LAK on r2SCAN geometries run on amorphous indium gallium zinc oxide with an atomic ratio of In:Ga:Zn = 2:3:1, H that isn't a hydroxyl's at an O vacancy holding one H (charge 0; with one electron trapped on metals) (remark: not checked against measurements; a learned potential made the glass; such forms are almost never the stable ones; some sites may ionize in a larger cell) finished: ¹H hyperfine Fermi contact term (8-site average) = 84 MHz, minimum isotropic ¹H HFCC across 8 sites = 4 MHz, highest isotropic hyperfine constant a_iso of ¹H across 8 sites = 270 MHz, ¹H isotropic HFCC std. dev. (1σ, 8 sites) = 99 MHz
r2SCAN run on amorphous indium gallium zinc oxide with an atomic ratio of In:Ga:Zn = 1:1:2, H atom (neighbours Ga at 1.66 Å (which has 4 O), In at 2.17 Å (4 O); nearest O at 2.38 and 2.51 Å) at an O vacancy holding one H (charge 0; as H on metal; the missing O was bonded to 2 Ga and 1 Zn; nearest metals Ga at 1.9 Å, Zn at 2.5 Å, Ga at 2.7 Å, Zn at 3.1 Å and Zn at 3.2 Å) (remark: not checked against measurements; a learned potential made the glass; this form is never the stable one in HSE06) finished: ¹H a_iso = 17.4 MHz, smallest-magnitude principal value of the ¹H hyperfine tensor = 15.6 MHz, principal ¹H hyperfine coupling constant of intermediate magnitude = 15.7 MHz, ¹H hyperfine interaction along the principal axis of strongest coupling = 21.0 MHz
r2SCAN run on amorphous indium gallium zinc oxide with an atomic ratio of In:Ga:Zn = 1:4:1, H atom (nearest O at 0.995 and 2.49 Å; its O has Zn at 1.89 Å (which has 4 O), Ga at 2.03 Å (5 O), Ga at 2.29 Å (5 O)) at interstitial H (charge 0; as a hydroxyl; nearest metals Ga at 2.1 Å, Ga at 2.4 Å, Zn at 2.4 Å, Ga at 2.6 Å and Ga at 3.3 Å) (remark: not checked against measurements; a learned potential made the glass; it may ionize in a larger cell; this form is never the stable one in HSE06) finished: ¹H a_iso = -8.3 MHz, smallest-magnitude principal value of the ¹H hyperfine tensor = -33.1 MHz, principal ¹H hyperfine coupling constant of intermediate magnitude = -33.3 MHz, ¹H hyperfine interaction along the principal axis of strongest coupling = 41.4 MHz
r2SCAN run on amorphous InGaZnO4 (a-InGaZnO4), H atom (neighbours Zn at 1.75 Å (which has 3 O), In at 1.87 Å (4 O); nearest O at 2.76 and 2.76 Å; H at 2.13 Å) at an O vacancy holding two H (charge +1; as two H on metals; the missing O was bonded to 2 In, 1 Ga and 1 Zn; nearest metals In at 2.1 Å, Zn at 2.2 Å, Ga at 2.3 Å, In at 2.7 Å and Zn at 3.1 Å) (remark: a learned potential made the glass; the structure isn't a minimum in HSE06; this form is never the stable one in HSE06) finished: ¹H a_iso = 58.9 MHz, smallest-magnitude principal value of the ¹H hyperfine tensor = 54.7 MHz, principal ¹H hyperfine coupling constant of intermediate magnitude = 55.7 MHz, ¹H hyperfine interaction along the principal axis of strongest coupling = 66.3 MHz
HSE06 on r2SCAN geometries run on non-crystalline Ga-Zn oxide of metal composition Ga:Zn = 2:1, H atom (neighbours Ga at 1.60 Å (which has 3 O), Zn at 1.92 Å (3 O); nearest O at 2.68 and 2.74 Å) at an O vacancy holding two H (charge +1; as two H on metals; the missing O was bonded to 2 Ga and 2 Zn; nearest metals Ga at 2.2 Å, Zn at 2.4 Å, Ga at 2.4 Å, Zn at 2.6 Å and Ga at 3.6 Å) (remark: a learned potential made the glass; this form is never the stable one in HSE06) finished: ¹H a_iso = 0.1 MHz, smallest-magnitude principal value of the ¹H hyperfine tensor = -1.2 MHz, principal ¹H hyperfine coupling constant of intermediate magnitude = -1.5 MHz, ¹H hyperfine interaction along the principal axis of strongest coupling = 2.9 MHz
LAK on r2SCAN geometries run on amorphous Ga-Zn oxide (Ga:Zn = 5:1), H atom (neighbours Ga at 2.04 Å (which has 4 O), Ga at 2.14 Å (4 O); nearest O at 2.00 and 2.09 Å) with the most spin in its sphere at interstitial H (charge 0; as H on metal; nearest metals Ga at 2.0 Å, Ga at 2.1 Å, Ga at 2.3 Å, Ga at 2.5 Å and Ga at 3.0 Å) (remark: a learned potential made the glass; this form is never the stable one in HSE06) finished: ¹H a_iso = 1125 MHz, smallest-magnitude principal value of the ¹H hyperfine tensor = 1117 MHz, principal ¹H hyperfine coupling constant of intermediate magnitude = 1125 MHz, ¹H hyperfine interaction along the principal axis of strongest coupling = 1134 MHz
HSE06 on r2SCAN geometries run on amorphous indium gallium zinc oxide with an atomic ratio of In:Ga:Zn = 2:1:3, H atom (neighbours Zn at 1.62 Å (which has 3 O), Zn at 1.71 Å (3 O); nearest O at 2.58 and 2.71 Å) at an O vacancy holding one H (charge 0; as H on metal; the missing O was bonded to 2 In and 2 Zn; nearest metals Zn at 1.9 Å, In at 2.0 Å, Zn at 2.0 Å, In at 2.5 Å and In at 3.5 Å) (remark: not checked against measurements; a learned potential made the glass; it may ionize in a larger cell; this form is never the stable one in HSE06) finished: ¹H a_iso = 60.9 MHz, smallest-magnitude principal value of the ¹H hyperfine tensor = 59.2 MHz, principal ¹H hyperfine coupling constant of intermediate magnitude = 59.8 MHz, ¹H hyperfine interaction along the principal axis of strongest coupling = 63.6 MHz
LAK on r2SCAN geometries run on amorphous indium gallium zinc oxide with an atomic ratio of In:Ga:Zn = 1:3:2, H atom (neighbours Ga at 1.60 Å (which has 3 O), Zn at 1.85 Å (3 O); nearest O at 2.64 and 2.65 Å) at an O vacancy holding two H (charge +1; as one H on metal and a hydroxyl; the missing O was bonded to 2 Ga and 2 Zn; nearest metals Zn at 1.7 Å, Ga at 1.9 Å, Ga at 2.3 Å, Zn at 2.5 Å and Ga at 3.4 Å) (remark: not checked against measurements; a learned potential made the glass; it may ionize in a larger cell; this form is never the stable one in HSE06) finished: ¹H a_iso = 37.8 MHz, smallest-magnitude principal value of the ¹H hyperfine tensor = 29.2 MHz, principal ¹H hyperfine coupling constant of intermediate magnitude = 30.1 MHz, ¹H hyperfine interaction along the principal axis of strongest coupling = 54.1 MHz
LAK on r2SCAN geometries run on non-crystalline In-Zn oxide of metal composition In:Zn = 1:3, H atom (neighbours Zn at 1.67 Å (which has 2 O), Zn at 1.77 Å (4 O); nearest O at 2.30 and 2.66 Å) at an O vacancy holding two H (charge +1; as two H on metals; the missing O was bonded to 4 Zn; nearest metals Zn at 1.7 Å, Zn at 2.0 Å, Zn at 2.5 Å, Zn at 3.2 Å and Zn at 3.5 Å) (remark: a learned potential made the glass; the structure isn't a minimum in HSE06; this form is never the stable one in HSE06) finished: ¹H a_iso = 349 MHz, smallest-magnitude principal value of the ¹H hyperfine tensor = 347 MHz, principal ¹H hyperfine coupling constant of intermediate magnitude = 348 MHz, ¹H hyperfine interaction along the principal axis of strongest coupling = 352 MHz
HSE06 on r2SCAN geometries run on non-crystalline In-Ga oxide of metal composition In:Ga = 1:2, H atom (neighbours Ga at 1.55 Å (which has 3 O); nearest O at 2.81 and 2.82 Å) at an O vacancy holding two H (charge +1; as two H on metals; the missing O was bonded to 1 In and 2 Ga; nearest metals Ga at 1.8 Å, In at 2.4 Å, In at 3.1 Å, Ga at 3.3 Å and Ga at 3.4 Å) (remark: a learned potential made the glass; this form is never the stable one in HSE06) finished: ¹H a_iso = 18.5 MHz, smallest-magnitude principal value of the ¹H hyperfine tensor = 16.2 MHz, principal ¹H hyperfine coupling constant of intermediate magnitude = 16.7 MHz, ¹H hyperfine interaction along the principal axis of strongest coupling = 22.7 MHz
HSE06 on r2SCAN geometries run on amorphous indium gallium zinc oxide with an atomic ratio of In:Ga:Zn = 1:1:4, H atom (neighbours Zn at 1.77 Å (which has 4 O), Zn at 2.02 Å (4 O), In at 2.41 Å (5 O); nearest O at 2.36 and 2.50 Å) at interstitial H (charge 0; as H on metal; nearest metals Zn at 1.8 Å, Zn at 2.0 Å, In at 2.4 Å, Zn at 2.6 Å and In at 3.0 Å) (remark: a learned potential made the glass; the structure isn't a minimum in HSE06; this form is never the stable one in HSE06) finished: ¹H a_iso = 705 MHz, smallest-magnitude principal value of the ¹H hyperfine tensor = 703 MHz, principal ¹H hyperfine coupling constant of intermediate magnitude = 705 MHz, ¹H hyperfine interaction along the principal axis of strongest coupling = 707 MHz
HSE06 on r2SCAN geometries run on amorphous In-Ga-Zn oxide (In:Ga:Zn = 3:2:1), H atom (neighbours Zn at 1.68 Å (which has 4 O); nearest O at 2.27 and 2.62 Å) at interstitial H (charge 0; as H on metal; nearest metals Zn at 1.7 Å, Ga at 2.5 Å, In at 2.8 Å, Ga at 2.9 Å and In at 2.9 Å) (remark: a learned potential made the glass; this form is never the stable one in HSE06) finished: ¹H a_iso = 894 MHz, smallest-magnitude principal value of the ¹H hyperfine tensor = 892 MHz, principal ¹H hyperfine coupling constant of intermediate magnitude = 894 MHz, ¹H hyperfine interaction along the principal axis of strongest coupling = 895 MHz
LAK on r2SCAN geometries run on non-crystalline In-Ga oxide of metal composition In:Ga = 1:5, H atom (neighbours Ga at 1.58 Å (which has 3 O), In at 2.10 Å (5 O); nearest O at 2.61 and 2.84 Å) at an O vacancy holding one H (charge 0; as H on metal; the missing O was bonded to 1 In and 2 Ga; nearest metals Ga at 1.8 Å, Ga at 2.0 Å, In at 2.1 Å, Ga at 3.6 Å and Ga at 3.6 Å) (remark: not checked against measurements; a learned potential made the glass; it may ionize in a larger cell; this form is never the stable one in HSE06) finished: ¹H a_iso = 76.1 MHz, smallest-magnitude principal value of the ¹H hyperfine tensor = 70.1 MHz, principal ¹H hyperfine coupling constant of intermediate magnitude = 71.7 MHz, ¹H hyperfine interaction along the principal axis of strongest coupling = 86.4 MHz
HSE06 on r2SCAN geometries run on non-crystalline In-Zn oxide of metal composition In:Zn = 2:1, H atom (neighbours In at 1.91 Å (which has 3 O), Zn at 1.99 Å (4 O), Zn at 2.07 Å (4 O); nearest O at 2.47 and 2.48 Å) at an O vacancy holding one H (charge 0; as H on metal; the missing O was bonded to 3 In; nearest metals In at 2.0 Å, In at 2.0 Å, In at 2.7 Å, In at 3.4 Å and In at 3.5 Å) (remark: not checked against measurements; a learned potential made the glass; it may ionize in a larger cell; this form is never the stable one in HSE06) finished: ¹H a_iso = 44.3 MHz, smallest-magnitude principal value of the ¹H hyperfine tensor = 42.9 MHz, principal ¹H hyperfine coupling constant of intermediate magnitude = 43.3 MHz, ¹H hyperfine interaction along the principal axis of strongest coupling = 46.6 MHz
r2SCAN run on amorphous In-Ga-Zn oxide (In:Ga:Zn = 4:1:1), H atom (neighbours In at 1.78 Å (which has 5 O); nearest O at 2.70 and 2.72 Å) at an O vacancy holding one H (charge 0; as H on metal; the missing O was bonded to 2 In, 1 Ga and 1 Zn; nearest metals Zn at 2.0 Å, In at 2.3 Å, In at 2.3 Å, Ga at 2.3 Å and Ga at 3.3 Å) (remark: not checked against measurements; a learned potential made the glass; it may ionize in a larger cell; this form is never the stable one in HSE06) finished: ¹H a_iso = 27.2 MHz, smallest-magnitude principal value of the ¹H hyperfine tensor = 26.4 MHz, principal ¹H hyperfine coupling constant of intermediate magnitude = 26.6 MHz, ¹H hyperfine interaction along the principal axis of strongest coupling = 28.6 MHz
HSE06 on r2SCAN geometries run on amorphous In-Ga oxide (In:Ga = 3:1), H atom (neighbours Ga at 1.68 Å (which has 4 O), In at 1.88 Å (4 O); nearest O at 2.43 and 2.44 Å) at an O vacancy holding one H (charge 0; as H on metal; the missing O was bonded to 2 In and 1 Ga; nearest metals In at 2.0 Å, In at 2.1 Å, In at 3.4 Å, In at 3.5 Å and In at 3.7 Å) (remark: not checked against measurements; a learned potential made the glass; this form is never the stable one in HSE06) finished: ¹H a_iso = 9.5 MHz, smallest-magnitude principal value of the ¹H hyperfine tensor = 8.1 MHz, principal ¹H hyperfine coupling constant of intermediate magnitude = 8.3 MHz, ¹H hyperfine interaction along the principal axis of strongest coupling = 12.1 MHz
HSE06 on r2SCAN geometries run on amorphous indium gallium zinc oxide with an atomic ratio of In:Ga:Zn = 10:1:1, H atom (neighbours Zn at 1.83 Å (which has 5 O), In at 2.44 Å (5 O); nearest O at 2.24 and 2.49 Å) with the most spin in its sphere at interstitial H (charge 0; as H on metal; nearest metals Zn at 1.8 Å, In at 2.4 Å, Ga at 2.7 Å, In at 3.0 Å and Ga at 3.1 Å) (remark: a learned potential made the glass; this form is never the stable one in HSE06) finished: ¹H a_iso = 1073 MHz, smallest-magnitude principal value of the ¹H hyperfine tensor = 1069 MHz, principal ¹H hyperfine coupling constant of intermediate magnitude = 1074 MHz, ¹H hyperfine interaction along the principal axis of strongest coupling = 1077 MHz
LAK on r2SCAN geometries run on non-crystalline Ga-Zn oxide of metal composition Ga:Zn = 1:5, H atom (neighbours Zn at 1.82 Å (which has 4 O), Zn at 1.84 Å (4 O); nearest O at 2.49 and 2.49 Å) with the most spin in its sphere at interstitial H (charge 0; as H on metal; nearest metals Zn at 1.8 Å, Zn at 1.8 Å, Zn at 2.7 Å, Zn at 2.9 Å and Zn at 2.9 Å) (remark: a learned potential made the glass; this form is never the stable one in HSE06) finished: ¹H a_iso = 652 MHz, smallest-magnitude principal value of the ¹H hyperfine tensor = 650 MHz, principal ¹H hyperfine coupling constant of intermediate magnitude = 652 MHz, ¹H hyperfine interaction along the principal axis of strongest coupling = 653 MHz
HSE06 on r2SCAN geometries run on amorphous Ga-Zn oxide (Ga:Zn = 1:1), H atom (neighbours Zn at 1.76 Å (which has 4 O); nearest O at 2.22 and 2.44 Å) with the most spin in its sphere at interstitial H (charge 0; as H on metal; nearest metals Zn at 1.8 Å, Ga at 2.6 Å, Ga at 2.7 Å, Ga at 2.8 Å and Ga at 2.9 Å) (remark: a learned potential made the glass; this form is never the stable one in HSE06) finished: ¹H a_iso = 1135 MHz, smallest-magnitude principal value of the ¹H hyperfine tensor = 1130 MHz, principal ¹H hyperfine coupling constant of intermediate magnitude = 1137 MHz, ¹H hyperfine interaction along the principal axis of strongest coupling = 1139 MHz
HSE06 on r2SCAN geometries run on amorphous In-Ga-Zn oxide (In:Ga:Zn = 2:1:2), H that isn't a hydroxyl's at interstitial H (charge 0; with a neutral H atom or a hole on O) (remark: a learned potential made the glass; such forms are almost never the stable ones; most sites ionize in HSE06) finished: ¹H hyperfine Fermi contact term (6-site average) = 886 MHz, minimum isotropic ¹H HFCC across 6 sites = 639 MHz, highest isotropic hyperfine constant a_iso of ¹H across 6 sites = 1060 MHz, ¹H isotropic HFCC std. dev. (1σ, 6 sites) = 155 MHz
r2SCAN run on non-crystalline In-Zn oxide of metal composition In:Zn = 1:2, H atom (neighbours Zn at 1.62 Å (which has 3 O), Zn at 1.64 Å (3 O); nearest O at 2.60 and 2.81 Å) at an O vacancy holding one H (charge 0; as H on metal; the missing O was bonded to 3 Zn; nearest metals Zn at 1.6 Å, Zn at 1.7 Å, Zn at 2.8 Å, Zn at 3.1 Å and In at 3.2 Å) (remark: not checked against measurements; a learned potential made the glass; this form is never the stable one in HSE06) finished: ¹H a_iso = 9.3 MHz, smallest-magnitude principal value of the ¹H hyperfine tensor = 7.7 MHz, principal ¹H hyperfine coupling constant of intermediate magnitude = 8.0 MHz, ¹H hyperfine interaction along the principal axis of strongest coupling = 12.1 MHz
LAK on r2SCAN geometries run on amorphous Ga2O3 (a-Ga2O3), H atom (neighbours Ga at 1.64 Å (which has 3 O), Ga at 2.05 Å (3 O); nearest O at 2.56 and 2.73 Å) at an O vacancy holding one H (charge 0; as H on metal; the missing O was bonded to 3 Ga; nearest metals Ga at 1.8 Å, Ga at 2.2 Å, Ga at 2.2 Å, Ga at 3.0 Å and Ga at 3.2 Å) (remark: not checked against measurements; a learned potential made the glass; this form is never the stable one in HSE06) finished: ¹H a_iso = -23.5 MHz, smallest-magnitude principal value of the ¹H hyperfine tensor = 9.6 MHz, principal ¹H hyperfine coupling constant of intermediate magnitude = -39.6 MHz, ¹H hyperfine interaction along the principal axis of strongest coupling = -40.5 MHz
HSE06 on r2SCAN geometries run on amorphous indium gallium zinc oxide with an atomic ratio of In:Ga:Zn = 1:3:6, H atom (neighbours Zn at 1.73 Å (which has 3 O), Ga at 1.85 Å (3 O); nearest O at 2.55 and 2.77 Å) at an O vacancy holding one H (charge 0; as H on metal; the missing O was bonded to 1 Ga and 3 Zn; nearest metals Ga at 1.8 Å, Zn at 1.9 Å, Zn at 2.4 Å, Zn at 2.7 Å and Ga at 2.9 Å) (remark: not checked against measurements; a learned potential made the glass; it may ionize in a larger cell; this form is never the stable one in HSE06) finished: ¹H a_iso = 79.9 MHz, smallest-magnitude principal value of the ¹H hyperfine tensor = 73.7 MHz, principal ¹H hyperfine coupling constant of intermediate magnitude = 74.6 MHz, ¹H hyperfine interaction along the principal axis of strongest coupling = 91.5 MHz